formula & case & functional & remark & N↑ − N↓ summed over all B atoms [electrons] & N↑ − N↓ summed over all H atoms [electrons] & N↑ − N↓ summed over all N atoms [electrons] \\
\hline
c-boron nitride & boron vacancy neighboring a hydrogen interstitial defect, charge +1, spin 3/2, about C3v symmetry & DD-PBE0 on HSE06 geometries & a state with opposed spins is lower; not HSE06's ground state & -0.03 & 0.08 & 2.94 \\